First-principles data

## beta-trisilicon tetranitride (P63/m), P incorporated on the Si sublattice, charge -1, Cs symmetry, local vibrational mode: the only one found about its light atoms, mostly of atoms other than the defect's P, in a phonon gap
PBEsol at r2SCAN's lattice results
remark: its lab check passed, but had no case like this; further local modes may be missing; may lie within the host's longitudinal optical band
harmonic wavenumber ν̃: 764 cm⁻¹

## amorphous SiO2 with a surface OH density of 4.1 nm⁻², band of the antisymmetric deformation of CH3 bonded to N (mixed with the antisymmetric deformation of CH3 bonded to C; scissor of CH2 bonded to C and N; 6 modes per cell) at the reacting site after the step O-H* + Hf(NEtMe)4 → O-Hf(NEtMe)3* + HNEtMe, cell area 1.5 nm²
rev-vdW-DF2 results
remark: such values missed their lab check in r2SCAN+rVV10; one small patch, and a learned potential made the glass; the product may have lower forms
ω_harm (intensity-weighted mean): 1426 cm⁻¹

## alpha-aluminum(III) oxide (R-3c), Zn incorporated on the Al sublattice next to a H interstitial, charge 0, C1 symmetry, local vibrational mode: the 2nd highest of 3, a bend or wag of H across its bond to O
r²SCAN results
harmonic wavenumber ν̃: 1288 cm⁻¹
harmonic wavenumber with deuterium substituted for the hydrogen atom of the defect: 936 cm⁻¹

## gaseous NiOI, name: iodooxonickel
ωB97X-D3(BJ) results
harmonic vibrational frequency of mode 1 of 4 (ascending order): 83 cm⁻¹
harmonic vibrational frequency of mode 2 of 4 (ascending order): 83 cm⁻¹
harmonic vibrational frequency of mode 3 of 4 (ascending order): 254 cm⁻¹
harmonic vibrational frequency of mode 4 of 4 (ascending order): 421 cm⁻¹

## 2×1-reconstructed (100) face of germanium with each row consisting of identically oriented OH–Ge–Ge–H dimers, band of the O-H stretch of OH bonded to Ge (3 modes per cell) at the reacting site before the step O-H* + MoO2Cl2 → O-MoO2Cl* + HCl, cell area 1.3 nm²
r2SCAN+rVV10 results
ω_harm (intensity-weighted mean): 3758 cm⁻¹
Morse estimate of the anharmonic vibrational wave number: 3570 cm⁻¹
harmonic wavenumber after deuteration (H → D): 2736 cm⁻¹

## 4H-carborundum, C-on-Si antisite next to O incorporated on the C sublattice, 4H polytype, charge +2, Cs symmetry, local vibrational mode: the highest of 2
PBEsol at r2SCAN's lattice results
harmonic wavenumber ν̃: 1032 cm⁻¹

## gallium monoarsenide (GaAs), Be incorporated on the Ga sublattice next to a H interstitial, charge 0, C3v symmetry, local vibrational mode: the 2nd highest of 4, 2-fold degenerate
HSE06 at r2SCAN's lattice results
harmonic frequency calculated in the 64-atom host supercell with one k-point: 573 cm⁻¹

## zincblende Si0.5Ge0.5, native Si interstitial, an ordered alloy, charge +2, Td symmetry, local vibrational mode: the 2nd highest of 2 found about its light atoms, mostly of atoms other than the defect's Si, 3-fold degenerate, in a phonon gap
HSE06 at r2SCAN's lattice results
remark: its lab check passed, but had no case like this; further local modes may be missing
harmonic frequency calculated in the 64-atom host supercell with one k-point: 335 cm⁻¹

## diamond cubic Si (Fd-3m), C on Si's site next to interstitial C, charge 0, D2d symmetry, local vibrational mode: the highest of 3, mainly a stretch of C-C
PBEsol at r2SCAN's lattice results
remark: the ground state's spin is unsure
harmonic frequency calculated in the 64-atom host supercell with one k-point: 1159 cm⁻¹

## gaseous SbBr3, name: antimony tribromide
ωB97X-D3(BJ) results
harmonic vibrational frequency of mode 1 of 6 (ascending order): 80 cm⁻¹
harmonic vibrational frequency of mode 2 of 6 (ascending order): 81 cm⁻¹
harmonic vibrational frequency of mode 3 of 6 (ascending order): 106 cm⁻¹
harmonic vibrational frequency of mode 4 of 6 (ascending order): 270 cm⁻¹
harmonic vibrational frequency of mode 5 of 6 (ascending order): 270 cm⁻¹
harmonic vibrational frequency of mode 6 of 6 (ascending order): 278 cm⁻¹

## gaseous AlClBr2, name: dibromochloroaluminium
ωB97X-D3(BJ) results
harmonic vibrational frequency of mode 1 of 6 (ascending order): 98 cm⁻¹
harmonic vibrational frequency of mode 2 of 6 (ascending order): 118 cm⁻¹
harmonic vibrational frequency of mode 3 of 6 (ascending order): 185 cm⁻¹
harmonic vibrational frequency of mode 4 of 6 (ascending order): 285 cm⁻¹
harmonic vibrational frequency of mode 5 of 6 (ascending order): 530 cm⁻¹
harmonic vibrational frequency of mode 6 of 6 (ascending order): 607 cm⁻¹

## hydroxylated (-111) face of monoclinic-phase HfO2 with singly coordinated OH at 2.3 nm⁻² and bridging OH at 2.3 nm⁻², band of the antisymmetric C-H stretch of CH3 bonded to N (the lower in wavenumber of 2 such; one mode per cell) at the reacting site after the step O-H* + SiMe2(NMe2)2 → O-SiMe2(NMe2)* + HNMe2, cell area 1.3 nm²
PBEsol results
remark: such values missed their lab check in r2SCAN+rVV10; the product may have lower forms
band position (harmonic approximation): 2976 cm⁻¹